Simulation summary

Calculations on the band of the wag of NH2 bonded to Hf and Si (the lower in wavenumber of 2 such; one mode per cell) at the reacting site after the step N-H* + N-Hf(NH2)3* → (N)2Hf(NH2)2* + NH3 (earlier: HfCl4 binds at N-H and loses Cl as HCl, then NH3 replaces the grafted group's Cl with NH2, releasing HCl (three times)) on β-Si<sub>3</sub>N<sub>4</sub>(0001) with 6.0 NH<sub>2</sub>/nm² and 6.0 NH/nm² (lateral cell size 1.5 nm²) with DFT (PBEsol) (remark: such values missed their lab check in r2SCAN+rVV10; the product may have lower forms; less sure, as it couples to atoms that were held) yield an ω<sub>harm</sub> of 716 cm^-1. With PBEsol at r2SCAN's lattice, we obtain for a C<sub>Al</sub>-Y<sub>Al</sub> pair in corundum (aluminum oxide) (charge +2, C1 symmetry, local vibrational mode: the highest of 3) (remark: its lab check passed, but had no case like this) a harmonic vibrational wavenumber of 1422 cm^-1. With rev-vdW-DF2, we obtain for the band of the O-H stretch of weakly hydrogen-bonded OH bonded to Hf and Si (one mode per cell) at the reacting site after the step O-Hf(OMe)3* + H2S → O-Hf(OMe)2(SH)* + MeOH (earlier: Hf(OMe)4 monomer binds at O-H and loses OMe as MeOH) on hydroxylated (101) face of α-cristobalite SiO<sub>2</sub> with 4.9 OH nm⁻² present as single silanols (lateral cell size 1.6 nm²) (remark: such values missed their lab check in r2SCAN+rVV10; the product may have lower forms) an ω<sub>harm</sub> of 3468 cm^-1. With PBEsol at r2SCAN's lattice, we obtain for the point defect Be<sub>Si</sub> in 4H-silicon carbide (4H polytype, charge -2, C3v symmetry, local vibrational mode: the highest of 3, mostly of atoms other than the defect's Be, in a phonon gap) (remark: its lab check passed, but had no case like this) a harmonic vibrational wavenumber of 686 cm^-1. With rev-vdW-DF2, we obtain for the band of the symmetric C-H stretch of CH2 bonded to C and N (2 modes per cell) at the reacting site before the step O-H* + O-SiH2(NEt2)* → (O)2SiH2* + HNEt2 (earlier: SiH2(NEt2)2 binds at O-H and loses NEt2 as HNEt2) on amorphous InGaZnO4 with 6.9 OH per nm² (1.2 nm² cell) (remark: such values missed their lab check in r2SCAN+rVV10; one small patch, and a learned potential made the glass) a harmonic vibrational frequency (intensity-weighted average) of 2906 cm^-1. With DFT (PBEsol), we obtain for the band of the O-H stretch of OH bonded to Si (one mode per cell) at the reacting site after the step H2O(g) → OH* + H* (at two bonded surface atoms (bare Si and bare Si)) on otherwise hydrogen-terminated Si(110) surface (lateral cell size 1.3 nm²) (remark: the product may have lower forms) an ω<sub>harm</sub> of 3589 cm^-1. With DFT (PBEsol), we obtain for the band of the scissor of NH2 bonded to two Hf (2 modes per cell) at the reacting site after the step N-H* + HfCl4 → N-HfCl3* + HCl on aminated monoclinic HfO2(001), with 3.8 bridging NH2 and 3.8 bridging OH per nm² (1.1 nm² cell) (remark: such values missed their lab check in r2SCAN+rVV10; the product may have lower forms) a harmonic vibrational frequency (intensity-weighted average) of 1498 cm^-1. With DFT (r2SCAN), we obtain for a B<sub>Ga</sub>-N<sub>i</sub> pair in wurtzite gallium(III) nitride (space group P6<sub>3</sub>mc, No. 186) (charge -1, Cs symmetry, local vibrational mode: the 4th highest of 10) a harmonic vibrational wavenumber of 795 cm^-1, a harmonic vibrational frequency with the defect's ¹¹B replaced by ¹⁰B of 799 cm^-1 and a mode wavenumber in the harmonic approximation (one N 1.65 Å from the defect's B labelled as ¹⁵N rather than ¹⁴N) of 777 cm^-1. With r2SCAN+rVV10, we obtain for the band of the Mo-C stretch of C bonded to three Mo, O and Ru (one mode per cell) at the reacting site after the step Ru(dmbd)(CO)3 → Ru(dmbd)(CO)2* + CO* (dmbd = 2,3-dimethylbutadiene) on Mo(110) with no preadsorbed species (lateral cell size 1.1 nm²) (remark: such values missed their lab check in r2SCAN+rVV10; the product may have lower forms) an ω<sub>harm</sub> of 475 cm^-1 and a ν̃_harm with H replaced by ²H of 479 cm^-1. Calculations on S on O's site in wurtzite ZnO (space group P63mc) (charge 0, C3v symmetry, local vibrational mode: the highest of 2, 2-fold degenerate, in a phonon gap) with DFT (r2SCAN) (remark: its lab check passed, but had no case like this) yield a harmonic vibrational wavenumber of 360 cm^-1 and an ω<sub>harm</sub> (³²S → ³⁴S at the defect S atom) of 352 cm^-1. With DFT (r2SCAN), we obtain for a Hf<sub>Ge</sub>-H<sub>i</sub> pair in alpha-quartz germania (charge +1, C1 symmetry, local vibrational mode: the 2nd highest of 3, a bend or wag of H across its bond to O) a harmonic vibrational wavenumber of 1256 cm^-1 and a harmonic wavenumber after ¹⁶O → ¹⁸O isotopic substitution of one oxygen atom 1.01 Å from the defect's hydrogen of 1251 cm^-1. Calculations on the band of the bend of CH bonded to two C and Ru (mixed with the C-C stretch of CH bonded to two C and Ru; the 5th highest in wavenumber of 7 such; one mode per cell) at the reacting site after the step RuCp2 → Ru(C5H5)* + C5H5* on bare Ru(0001) (1.0 nm² cell) with DFT (PBEsol) (remark: such values missed their lab check in r2SCAN+rVV10; the product may have lower forms) yield an ω<sub>harm</sub> of 931 cm^-1.